Calculated properties

BiRhSe (P213), neutral Bi vacancy, Bi-rich | r²SCAN | ΔEf 3.25 eV